First-principles data

Calculations on rhombohedral Hf₇Rh₆ (R3̄m) with PBEsol+DMFT yield a largest local d moment surviving at long times in the paramagnet of 0.046 μB, a maximum instantaneous local moment of a d shell of 1.235 μB and a quasiparticle mass enhancement factor m*/mb of 1.029. Calculations on TiCo4Ga3 (Pmmm) with PBEsol+DMFT yield a largest local d moment surviving at long times in the paramagnet of 0.268 μB, a maximum instantaneous local moment of a d shell of 1.588 μB and a quasiparticle mass enhancement factor m*/mb of 1.442. With PBEsol+DMFT, we obtain for tetragonal Co₂FePtNi₂ (P4mm) a largest local d moment surviving at long times in the paramagnet of 2.361 μB and a maximum instantaneous local moment of a d shell of 2.678 μB. With PBEsol+DMFT, we obtain for hexagonal vanadium monoselenide (P6₃/mmc) (ε_biax = -1% in the (0001) plane) (remark: not the ground state) a largest local d moment surviving at long times in the paramagnet of 2.943 μB and a maximum instantaneous local moment of a d shell of 3.096 μB. With PBEsol+DMFT, we obtain for NiAs-type titanium monotelluride (at 3 gigapascals) a largest local d moment surviving at long times in the paramagnet of 0.296 μB, a maximum instantaneous local moment of a d shell of 1.747 μB and a quasiparticle mass enhancement factor m*/mb of 1.375. With PBEsol+DMFT, we obtain for tetragonal CrRhPd₆ (P4/mmm) (-3% equibiaxial strain in (110), other strain components zero) a largest local d moment surviving at long times in the paramagnet of 3.856 μB and a maximum instantaneous local moment of a d shell of 4.033 μB. With PBEsol+DMFT, we obtain for hexagonal Cd₂WNbN₄ (P6̄m2) a largest local d moment surviving at long times in the paramagnet of 0.259 μB, a maximum instantaneous local moment of a d shell of 1.571 μB and a quasiparticle mass enhancement factor m*/mb of 1.188. Calculations on full-Heusler Co₂FeSi with PBEsol+DMFT yield a largest local d moment surviving at long times in the paramagnet of 2.479 μB and a maximum instantaneous local moment of a d shell of 2.693 μB. With PBEsol+DMFT, we obtain for orthorhombic NiAg₅ (Cmmm) a largest local d moment surviving at long times in the paramagnet of 0.454 μB, a maximum instantaneous local moment of a d shell of 0.993 μB and a quasiparticle mass enhancement factor m*/mb of 2.025. Calculations on cubic tetracobalt nitride (Pm3̄m) (under uniaxial strain of -1% in the [001] direction) with PBEsol+DMFT yield a largest local d moment surviving at long times in the paramagnet of 1.698 μB and a maximum instantaneous local moment of a d shell of 1.904 μB. Calculations on rhombohedral MnFe₃Pb₄ (R3) with PBEsol+DMFT yield a largest local d moment surviving at long times in the paramagnet of 3.569 μB and a maximum instantaneous local moment of a d shell of 3.699 μB. Calculations on Z-phase NbCrN with PBEsol+DMFT yield a largest local d moment surviving at long times in the paramagnet of 0.148 μB, a maximum instantaneous local moment of a d shell of 1.913 μB and a quasiparticle mass enhancement factor m*/mb of 1.219. Calculations on Sc4PdAg3 (P4/mmm) with PBEsol+DMFT yield a largest local d moment surviving at long times in the paramagnet of 0.000 μB, a maximum instantaneous local moment of a d shell of 0.737 μB and a quasiparticle mass enhancement factor m*/mb of 1.002. With PBEsol+DMFT, we obtain for trigonal Ba₃HfMn₂O₉ (P3̄m1) a largest local d moment surviving at long times in the paramagnet of 2.979 μB and a maximum instantaneous local moment of a d shell of 3.181 μB. With PBEsol+DMFT, we obtain for MgCd2Ni2O5 (Cm) a largest local d moment surviving at long times in the paramagnet of 1.903 μB and a maximum instantaneous local moment of a d shell of 1.933 μB. With PBEsol+DMFT, we obtain for cubic BaSrLuFeO₆ (F4̄3m) a largest local d moment surviving at long times in the paramagnet of 2.896 μB and a maximum instantaneous local moment of a d shell of 3.154 μB.